MoIr5 [C2/m] was studied in DFT-PBEsol, where its density of states N(E) averaged over approximately EF ± 0.2 eV equals 0.722 states/eV per atom, its arithmetic mean of the Voigt and Reuss shear moduli equals 233.7 GPa, its VRH Young's modulus equals 579.7 GPa, its Poisson's ratio from the Hill-averaged bulk and shear moduli equals 0.240, its polycrystalline longitudinal elastic wave velocity vl equals 5.758 km s⁻¹ and its vt (polycrystal) equals 3.367 km s⁻¹.
CoPtNi2Al2 [P4mm] was studied in hybrid DFT (HSE06), where its density of states N(E) averaged over approximately EF ± 0.2 eV equals 0.314 states/eV per atom, its spin polarisation in the vicinity of the Fermi level equals -8.96 % and its maximum atom-resolved spin moment equals 1.913 Bohr magnetons.
the TiW2(101) surface [I4/mmm, No. 139] (11.9 Å film) was studied in hybrid DFT (HSE06), where its density of states N(E) averaged over approximately EF ± 0.2 eV equals 0.590 states/eV per atom.
Within HSE06+D3(BJ), a nanosheet of Nb2Se3 [P3m1, No. 156] (1 layer) is found to have a density of states N(E) averaged over approximately EF ± 0.2 eV of 0.361 states/eV per atom.
the Mn2Co3Al(100) surface [Cmmm, No. 65] (7.9 Å film) was studied in r²SCAN+rVV10, where its density of states N(E) averaged over approximately EF ± 0.2 eV equals 0.545 states/eV per atom, its spin polarisation in the vicinity of the Fermi level equals 22.07 % and its maximum atom-resolved spin moment equals 3.604 Bohr magnetons.
The (001) surface of YSc2Te4 [C2/m] (19.2 Å film) was studied in DFT (r2SCAN), where its density of states N(E) averaged over approximately EF ± 0.2 eV equals 0.518 states/eV per atom.
Within hybrid DFT (HSE06), the (10-11) surface of BaSi2 [P6/mmm] (8.7 Å film) is found to have a density of states N(E) averaged over approximately EF ± 0.2 eV of 0.320 states/eV per atom.
A nanosheet of WReTe4 [P-1, No. 2] (1 layer) was studied in rev-vdW-DF2, where its density of states N(E) averaged over approximately EF ± 0.2 eV equals 0.326 states/eV per atom.